## amorphous In-Zn mixed oxide with a molar In-to-Zn ratio of 1:5, O atom (neighbours Zn at 1.96 Å (which has 4 O), Zn at 1.98 Å (4 O), Zn at 2.13 Å (4 O), In at 2.17 Å (5 O); 2.84 Å from the defect) at an O vacancy (charge 0; the missing O was bonded to 4 Zn; nearest metals Zn at 1.7 Å, Zn at 1.9 Å, Zn at 2.1 Å, Zn at 2.8 Å and Zn at 2.9 Å), 1 eV broadening applied, energy calibrant: measured ZnO peak
r²SCAN with a full core hole results
remark: such values missed their lab check; a learned potential made the glass; it may ionize in a larger cell
onset of the O K-edge absorption (where the cross-section reaches 0.25 Mb): 531.65 eV
centroid of the O K-edge absorption (over 528 to 548 eV): 538.34 eV
peak energy of the O K-edge absorption (1st of 5 peaks): 532.8 eV
peak energy of the O K-edge absorption (2nd of 5 peaks): 534.2 eV
peak energy of the O K-edge absorption (3rd of 5 peaks): 537.9 eV
peak energy of the O K-edge absorption (4th of 5 peaks): 543.0 eV

## amorphous In-Zn mixed oxide with a molar In-to-Zn ratio of 2:1, O atom (neighbours Zn at 1.97 Å (which has 4 O), Zn at 1.97 Å (4 O), In at 2.17 Å (6 O), In at 2.30 Å (6 O)), undefected host, quenched structure no. 2, broadening width 1 eV, energies corrected to reproduce the experimental peak in ZnO
r²SCAN with half a core hole results
remark: such values missed their lab check; a learned potential made the glass
onset of the O K-edge absorption (where the cross-section reaches 0.25 Mb): 531.84 eV
centroid of the O K-edge absorption (over 528 to 548 eV): 538.59 eV
peak energy of the O K-edge absorption (1st of 3 peaks): 534.2 eV
peak energy of the O K-edge absorption (2nd of 3 peaks): 538.2 eV
peak energy of the O K-edge absorption (3rd of 3 peaks): 544.8 eV

## amorphous Ga-Zn mixed oxide with a molar Ga-to-Zn ratio of 1:1, O atom (neighbours Ga at 1.79 Å (which has 4 O), Ga at 1.81 Å (5 O), Zn at 2.03 Å (4 O)), undefected host, quenched structure no. 3, broadening width 1 eV, energies corrected to reproduce the experimental peak in ZnO
LAK with a full core hole on r²SCAN geometries results
remark: such values missed their lab check; a learned potential made the glass
onset of the O K-edge absorption (where the cross-section reaches 0.25 Mb): 532.46 eV
centroid of the O K-edge absorption (over 528 to 548 eV): 539.15 eV
peak energy of the O K-edge absorption (1st of 2 peaks): 537.6 eV
peak energy of the O K-edge absorption (2nd of 2 peaks): 542.2 eV

## In-Ga-Zn oxide (amorphous, 2:1:3 metal atomic ratio), O atom (neighbours Zn at 1.97 Å (which has 4 O), In at 2.10 Å (5 O), In at 2.13 Å (6 O), Zn at 2.19 Å (5 O)), undefected host, quenched structure no. 6, broadening width 1 eV, energies corrected to reproduce the experimental peak in ZnO
LAK with a full core hole on r²SCAN geometries results
remark: such values missed their lab check; a learned potential made the glass
onset of the O K-edge absorption (where the cross-section reaches 0.25 Mb): 531.96 eV
centroid of the O K-edge absorption (over 528 to 548 eV): 538.20 eV
peak energy of the O K-edge absorption (1st of 3 peaks): 534.1 eV
peak energy of the O K-edge absorption (2nd of 3 peaks): 537.6 eV
peak energy of the O K-edge absorption (3rd of 3 peaks): 545.2 eV

## underdense amorphous InGaZnO₄ of density 4.75 g/cm³, O atom (neighbours In at 2.08 Å (which has 5 O), In at 2.09 Å (6 O), In at 2.12 Å (5 O)), undefected host, quenched structure no. 6, broadening width 1 eV, energies corrected to reproduce the experimental peak in ZnO
LAK with a full core hole on r²SCAN geometries results
remark: such values missed their lab check; a learned potential made the glass
onset of the O K-edge absorption (where the cross-section reaches 0.25 Mb): 531.05 eV
centroid of the O K-edge absorption (over 528 to 548 eV): 538.04 eV
peak energy of the O K-edge absorption (1st of 2 peaks): 532.9 eV
peak energy of the O K-edge absorption (2nd of 2 peaks): 537.8 eV

## In-Ga-Zn oxide (amorphous, 1:4:1 metal atomic ratio), O atom (neighbours Ga at 1.93 Å (which has 5 O), Zn at 1.98 Å (4 O), Ga at 1.98 Å (5 O), Ga at 2.05 Å (5 O)), undefected host, quenched structure no. 7, broadening width 1 eV, energies corrected to reproduce the experimental peak in ZnO
r²SCAN with a full core hole results
remark: such values missed their lab check; a learned potential made the glass
onset of the O K-edge absorption (where the cross-section reaches 0.25 Mb): 532.96 eV
centroid of the O K-edge absorption (over 528 to 548 eV): 538.97 eV
peak energy of the O K-edge absorption (1st of 2 peaks): 534.7 eV
peak energy of the O K-edge absorption (2nd of 2 peaks): 540.1 eV

## amorphous Ga-Zn mixed oxide with a molar Ga-to-Zn ratio of 2:1, O atom (neighbours Ga at 1.84 Å (which has 4 O), Ga at 1.87 Å (4 O), Zn at 1.93 Å (4 O)), undefected host, quenched structure no. 5, broadening width 1 eV, energies corrected to reproduce the experimental peak in ZnO
r²SCAN with half a core hole results
remark: such values missed their lab check; a learned potential made the glass
onset of the O K-edge absorption (where the cross-section reaches 0.25 Mb): 532.70 eV
centroid of the O K-edge absorption (over 528 to 548 eV): 539.28 eV
peak energy of the O K-edge absorption (1st of 3 peaks): 534.6 eV
peak energy of the O K-edge absorption (2nd of 3 peaks): 538.4 eV
peak energy of the O K-edge absorption (3rd of 3 peaks): 540.2 eV

## In-Ga-Zn oxide (amorphous, 2:3:1 metal atomic ratio), O atom (of a hydroxyl; neighbours Ga at 1.88 Å (which has 4 O), In at 2.15 Å (6 O); H at 0.988 Å; 0.99 Å from the defect) at interstitial H (charge +1; as a hydroxyl; nearest metals Ga at 2.4 Å, In at 2.5 Å, Ga at 2.5 Å, Ga at 2.8 Å and Ga at 3.0 Å), 1 eV broadening applied, energy calibrant: measured ZnO peak
r²SCAN with half a core hole results
remark: such values missed their lab check; a learned potential made the glass; includes a lasting rearrangement of the glass
onset of the O K-edge absorption (where the cross-section reaches 0.25 Mb): 533.70 eV
centroid of the O K-edge absorption (over 528 to 548 eV): 540.21 eV
peak energy of the O K-edge absorption (1st of 2 peaks): 536.1 eV
peak energy of the O K-edge absorption (2nd of 2 peaks): 539.5 eV

## amorphous Ga-Zn mixed oxide with a molar Ga-to-Zn ratio of 5:1, O atom (neighbours Ga at 1.83 Å (which has 4 O), Ga at 1.92 Å (4 O), Ga at 1.96 Å (5 O), Zn at 2.39 Å (5 O); 3.71 Å from the defect) at an O vacancy (charge +2; the missing O was bonded to 3 Ga; nearest metals Ga at 1.9 Å, Ga at 2.6 Å, Ga at 2.8 Å, Ga at 3.0 Å and Ga at 3.0 Å), 1 eV broadening applied, energy calibrant: measured ZnO peak
LAK with a full core hole on r²SCAN geometries results
remark: such values missed their lab check; a learned potential made the glass; includes a lasting rearrangement of the glass
onset of the O K-edge absorption (where the cross-section reaches 0.25 Mb): 532.83 eV
centroid of the O K-edge absorption (over 528 to 548 eV): 538.73 eV
peak energy of the O K-edge absorption (1st of 3 peaks): 534.3 eV
peak energy of the O K-edge absorption (2nd of 3 peaks): 536.2 eV
peak energy of the O K-edge absorption (3rd of 3 peaks): 540.8 eV

## amorphous In-Zn mixed oxide with a molar In-to-Zn ratio of 5:1, O atom (neighbours In at 2.15 Å (which has 5 O), In at 2.17 Å (6 O), In at 2.18 Å (5 O), Zn at 2.24 Å (5 O)), undefected host, quenched structure no. 1, broadening width 1 eV, energies corrected to reproduce the experimental peak in ZnO
r²SCAN with half a core hole results
remark: such values missed their lab check; a learned potential made the glass
onset of the O K-edge absorption (where the cross-section reaches 0.25 Mb): 531.34 eV
centroid of the O K-edge absorption (over 528 to 548 eV): 538.10 eV
peak energy of the O K-edge absorption (1st of 3 peaks): 533.9 eV
peak energy of the O K-edge absorption (2nd of 3 peaks): 537.0 eV
peak energy of the O K-edge absorption (3rd of 3 peaks): 539.6 eV

## In-Ga-Zn oxide (amorphous, 2:1:1 metal atomic ratio), O atom (of a hydroxyl; neighbours Zn at 2.06 Å (which has 4 O), In at 2.23 Å (5 O), In at 2.42 Å (6 O); H at 0.978 Å; 0.98 Å from the defect) at interstitial H (charge +1; as a hydroxyl; nearest metals Zn at 2.5 Å, In at 2.7 Å, In at 2.8 Å, In at 3.2 Å and In at 3.2 Å), 1 eV broadening applied, energy calibrant: measured ZnO peak
LAK with a full core hole on r²SCAN geometries results
remark: such values missed their lab check; a learned potential made the glass
onset of the O K-edge absorption (where the cross-section reaches 0.25 Mb): 533.26 eV
centroid of the O K-edge absorption (over 528 to 548 eV): 539.09 eV
peak energy of the O K-edge absorption (the only peak): 536.7 eV

## amorphous Ga-Zn oxide (Ga:Zn = 1:2), O atom (neighbours Zn at 1.95 Å (which has 4 O), Zn at 1.95 Å (4 O), Zn at 1.99 Å (3 O), Zn at 2.06 Å (4 O); 2.98 Å from the defect) at an O vacancy (charge 0; the missing O was bonded to 1 Ga and 2 Zn; nearest metals Zn at 1.3 Å, Ga at 1.6 Å, Zn at 1.7 Å, Zn at 3.4 Å and Ga at 3.5 Å), 1 eV broadening, energy scale calibrated to ZnO's measured peak
LAK with a full core hole on r²SCAN geometries results
remark: such values missed their lab check; a learned potential made the glass
onset of the O K-edge absorption (where the cross-section reaches 0.25 Mb): 531.71 eV
centroid of the O K-edge absorption (over 528 to 548 eV): 538.84 eV
peak energy of the O K-edge absorption (1st of 3 peaks): 534.0 eV
peak energy of the O K-edge absorption (2nd of 3 peaks): 537.2 eV
peak energy of the O K-edge absorption (3rd of 3 peaks): 539.7 eV

## In-Ga-Zn oxide (amorphous, 3:2:1 metal atomic ratio), O atom (neighbours Ga at 1.86 Å (which has 4 O), Ga at 1.88 Å (4 O), In at 2.07 Å (5 O)), undefected host, quenched structure no. 2, broadening width 1 eV, energies corrected to reproduce the experimental peak in ZnO
LAK with a full core hole on r²SCAN geometries results
remark: such values missed their lab check; a learned potential made the glass
onset of the O K-edge absorption (where the cross-section reaches 0.25 Mb): 532.74 eV
centroid of the O K-edge absorption (over 528 to 548 eV): 538.58 eV
peak energy of the O K-edge absorption (1st of 2 peaks): 534.6 eV
peak energy of the O K-edge absorption (2nd of 2 peaks): 539.2 eV

## In-Ga-Zn oxide (amorphous, 10:1:1 metal atomic ratio), O atom (neighbours In at 2.15 Å (which has 5 O), In at 2.15 Å (5 O), In at 2.16 Å (5 O), In at 2.26 Å (6 O)), undefected host, quenched structure no. 5, broadening width 1 eV, energies corrected to reproduce the experimental peak in ZnO
r²SCAN with a full core hole results
remark: such values missed their lab check; a learned potential made the glass
onset of the O K-edge absorption (where the cross-section reaches 0.25 Mb): 531.82 eV
centroid of the O K-edge absorption (over 528 to 548 eV): 538.25 eV
peak energy of the O K-edge absorption (1st of 2 peaks): 533.8 eV
peak energy of the O K-edge absorption (2nd of 2 peaks): 538.6 eV

## In-Ga-Zn oxide (amorphous, 1:3:2 metal atomic ratio), O atom (neighbours Zn at 1.91 Å (which has 4 O), Zn at 1.93 Å (4 O), Zn at 2.01 Å (4 O), Ga at 2.23 Å (5 O)), undefected host, quenched structure no. 5, broadening width 1 eV, energies corrected to reproduce the experimental peak in ZnO
r²SCAN with a full core hole results
remark: such values missed their lab check; a learned potential made the glass
onset of the O K-edge absorption (where the cross-section reaches 0.25 Mb): 531.92 eV
centroid of the O K-edge absorption (over 528 to 548 eV): 538.81 eV
peak energy of the O K-edge absorption (1st of 2 peaks): 534.4 eV
peak energy of the O K-edge absorption (2nd of 2 peaks): 540.3 eV

## amorphous In-Ga oxide (In:Ga = 2:1), O atom (neighbours Ga at 1.87 Å (which has 4 O), Ga at 1.95 Å (4 O), Ga at 1.97 Å (5 O), In at 2.44 Å (6 O)), defect-free, quenched sample 7, 1 eV broadening, energy scale calibrated to ZnO's measured peak
LAK with a full core hole on r²SCAN geometries results
remark: such values missed their lab check; a learned potential made the glass
onset of the O K-edge absorption (where the cross-section reaches 0.25 Mb): 532.90 eV
centroid of the O K-edge absorption (over 528 to 548 eV): 538.76 eV
peak energy of the O K-edge absorption (1st of 2 peaks): 535.3 eV
peak energy of the O K-edge absorption (2nd of 2 peaks): 538.8 eV